First-principles data

r2SCAN+rVV10 gives amorphous Sn59In41 oxide (remark: a learned potential made the glass; this method failed its lab check; its conductivities tend to be low) an Allen-Feldman thermal conductivity at 300 K of 0.786 W/m-K and a 300 K thermal diffusivity of 0.322 mm²/s. r2SCAN+rVV10 gives Sn0.09Te0.74S0.17 glass (remark: a learned potential made the glass; this method failed its lab check; its conductivities tend to be low) an Allen-Feldman thermal conductivity at 300 K of 0.136 W/m-K and a 300 K thermal diffusivity of 0.116 mm²/s. r2SCAN+rVV10 predicts that Ga0.35Sn0.33Zn0.32O1.505 glass (remark: a learned potential made the glass; this method failed its lab check; its conductivities tend to be low) has an Allen-Feldman thermal conductivity at 300 K of 0.808 W/m-K and a 300 K thermal diffusivity of 0.312 mm²/s. r2SCAN+rVV10 gives amorphous Ti86La14 oxide (remark: a learned potential made the glass; this method failed its lab check; its conductivities tend to be low) an Allen-Feldman thermal conductivity at 300 K of 1.08 W/m-K and a 300 K thermal diffusivity of 0.417 mm²/s. r2SCAN+rVV10 predicts that Ti0.67Bi0.33O1.835 glass (remark: a learned potential made the glass; this method failed its lab check; its conductivities tend to be low) has an Allen-Feldman thermal conductivity at 300 K of 0.867 W/m-K and a 300 K thermal diffusivity of 0.356 mm²/s. r2SCAN+rVV10 predicts that Zr0.36Si0.35Hf0.23Ti0.06O2 glass (remark: a learned potential made the glass; this method failed its lab check; its conductivities tend to be low) has an Allen-Feldman thermal conductivity at 300 K of 0.758 W/m-K and a 300 K thermal diffusivity of 0.342 mm²/s. r2SCAN+rVV10 predicts that Hf0.51Al0.49O1.755 glass (remark: a learned potential made the glass; this method failed its lab check; its conductivities tend to be low) has an Allen-Feldman thermal conductivity at 300 K of 0.919 W/m-K and a 300 K thermal diffusivity of 0.355 mm²/s. r2SCAN+rVV10 predicts that Sn0.48Ge0.2In0.16Zn0.16O1.76 glass (remark: a learned potential made the glass; this method failed its lab check; its conductivities tend to be low) has an Allen-Feldman thermal conductivity at 300 K of 0.773 W/m-K and a 300 K thermal diffusivity of 0.311 mm²/s. r2SCAN+rVV10 gives Ga0.05As0.3Sb0.15Se0.5 glass (remark: a learned potential made the glass; this method failed its lab check; its conductivities tend to be low) an Allen-Feldman thermal conductivity at 300 K of 0.152 W/m-K and a 300 K thermal diffusivity of 0.111 mm²/s. r2SCAN+rVV10 predicts that Si0.58La0.3Ca0.12O1.73 glass (remark: a learned potential made the glass; this method failed its lab check; its conductivities tend to be low) has an Allen-Feldman thermal conductivity at 300 K of 0.648 W/m-K and a 300 K thermal diffusivity of 0.324 mm²/s. r2SCAN+rVV10 predicts that Ge0.16Si0.11P0.06Se0.67 glass (remark: a learned potential made the glass; this method failed its lab check; its conductivities tend to be low) has an Allen-Feldman thermal conductivity at 300 K of 0.129 W/m-K and a 300 K thermal diffusivity of 0.106 mm²/s. r2SCAN+rVV10 gives amorphous La66Al34 oxynitride with 16% N (remark: a learned potential made the glass; this method failed its lab check; its conductivities tend to be low) an Allen-Feldman thermal conductivity at 300 K of 0.728 W/m-K and a 300 K thermal diffusivity of 0.347 mm²/s. r2SCAN+rVV10 gives In0.2Ge0.1As0.06Se0.64 glass (remark: a learned potential made the glass; this method failed its lab check; its conductivities tend to be low) an Allen-Feldman thermal conductivity at 300 K of 0.173 W/m-K and a 300 K thermal diffusivity of 0.125 mm²/s. r2SCAN+rVV10 predicts that SiLaAlOxNy glass (Si:La:Al = 67:19:14, O:N = 40:60) (remark: a learned potential made the glass; this method failed its lab check; its conductivities tend to be low) has an Allen-Feldman thermal conductivity at 300 K of 0.940 W/m-K and a 300 K thermal diffusivity of 0.463 mm²/s. r2SCAN+rVV10 gives Si0.77Zn0.23O1.77 glass (remark: a learned potential made the glass; the cells have voids; this method failed its lab check; its conductivities tend to be low) an Allen-Feldman thermal conductivity at 300 K of 0.800 W/m-K and a 300 K thermal diffusivity of 0.455 mm²/s. r2SCAN+rVV10 predicts that amorphous Ge25In16Sb11Se48 (remark: a learned potential made the glass; this method failed its lab check; its conductivities tend to be low) has an Allen-Feldman thermal conductivity at 300 K of 0.197 W/m-K and a 300 K thermal diffusivity of 0.136 mm²/s. r2SCAN+rVV10 predicts that Al0.51Si0.39K0.1O1.595 glass (remark: a learned potential made the glass; this method failed its lab check; its conductivities tend to be low) has an Allen-Feldman thermal conductivity at 300 K of 0.912 W/m-K and a 300 K thermal diffusivity of 0.476 mm²/s. r2SCAN+rVV10 gives As0.17Te0.64Se0.19 glass (remark: a learned potential made the glass; this method failed its lab check; its conductivities tend to be low) an Allen-Feldman thermal conductivity at 300 K of 0.134 W/m-K and a 300 K thermal diffusivity of 0.112 mm²/s. r2SCAN+rVV10 predicts that Ta0.85W0.15O2.575 glass (remark: a learned potential made the glass; this method failed its lab check; its conductivities tend to be low) has an Allen-Feldman thermal conductivity at 300 K of 0.605 W/m-K and a 300 K thermal diffusivity of 0.297 mm²/s. r2SCAN+rVV10 predicts that SiAlOxNy glass (Si:Al = 75:25, O:N = 27:73) (remark: a learned potential made the glass; this method failed its lab check; its conductivities tend to be low) has an Allen-Feldman thermal conductivity at 300 K of 1.34 W/m-K and a 300 K thermal diffusivity of 0.639 mm²/s. r2SCAN+rVV10 predicts that Ge0.5Te0.17Se0.24S0.09 glass (remark: a learned potential made the glass; this method failed its lab check; its conductivities tend to be low) has an Allen-Feldman thermal conductivity at 300 K of 0.192 W/m-K and a 300 K thermal diffusivity of 0.132 mm²/s. r2SCAN+rVV10 gives Ge–As–Se glass (30 at.% Ge, 40 at.% As and 30 at.% Se) (remark: a learned potential made the glass; this method failed its lab check; its conductivities tend to be low) an Allen-Feldman thermal conductivity at 300 K of 0.185 W/m-K and a 300 K thermal diffusivity of 0.126 mm²/s. r2SCAN+rVV10 gives Si0.51Sr0.34Al0.15O1.585 glass (remark: a learned potential made the glass; this method failed its lab check; its conductivities tend to be low) an Allen-Feldman thermal conductivity at 300 K of 0.666 W/m-K and a 300 K thermal diffusivity of 0.347 mm²/s. r2SCAN+rVV10 gives Al0.62Y0.38O1.5 glass (remark: a learned potential made the glass; this method failed its lab check; its conductivities tend to be low) an Allen-Feldman thermal conductivity at 300 K of 1.03 W/m-K and a 300 K thermal diffusivity of 0.435 mm²/s. r2SCAN+rVV10 predicts that C-H-B glass (15 at.% H and 5 at.% B, balance C, 1.950 g/cm3) (remark: a learned potential made the glass; this method failed its lab check; its conductivities tend to be low) has an Allen-Feldman thermal conductivity at 300 K of 1.41 W/m-K and a 300 K thermal diffusivity of 0.844 mm²/s. r2SCAN+rVV10 predicts that Hf0.53Al0.39Nb0.08O1.845 glass (remark: a learned potential made the glass; this method failed its lab check; its conductivities tend to be low) has an Allen-Feldman thermal conductivity at 300 K of 0.855 W/m-K and a 300 K thermal diffusivity of 0.344 mm²/s. r2SCAN+rVV10 gives amorphous Si93O7 at 2.376 g/cm³ (remark: a learned potential made the glass; this method failed its lab check; its conductivities tend to be low) an Allen-Feldman thermal conductivity at 300 K of 0.731 W/m-K and a 300 K thermal diffusivity of 0.425 mm²/s. r2SCAN+rVV10 predicts that Al0.54La0.46O1.5 glass (remark: a learned potential made the glass; this method failed its lab check; its conductivities tend to be low) has an Allen-Feldman thermal conductivity at 300 K of 0.790 W/m-K and a 300 K thermal diffusivity of 0.364 mm²/s. r2SCAN+rVV10 predicts that Al0.58Zr0.35Hf0.07O1.71 glass (remark: a learned potential made the glass; this method failed its lab check; its conductivities tend to be low) has an Allen-Feldman thermal conductivity at 300 K of 1.12 W/m-K and a 300 K thermal diffusivity of 0.440 mm²/s. r2SCAN+rVV10 predicts that an amorphous solid of 28.7% BaO, 27.9% Bi2O3, 43.3% SiO2 by moles (remark: a learned potential made the glass; this method failed its lab check; its conductivities tend to be low) has an Allen-Feldman thermal conductivity at 300 K of 0.445 W/m-K and a 300 K thermal diffusivity of 0.239 mm²/s. r2SCAN+rVV10 gives Ta0.75Ba0.13Ge0.12O2.245 glass (remark: a learned potential made the glass; this method failed its lab check; its conductivities tend to be low) an Allen-Feldman thermal conductivity at 300 K of 0.598 W/m-K and a 300 K thermal diffusivity of 0.280 mm²/s. r2SCAN+rVV10 gives Si0.14As0.09Te0.71S0.06 glass (remark: a learned potential made the glass; this method failed its lab check; its conductivities tend to be low) an Allen-Feldman thermal conductivity at 300 K of 0.116 W/m-K and a 300 K thermal diffusivity of 0.102 mm²/s.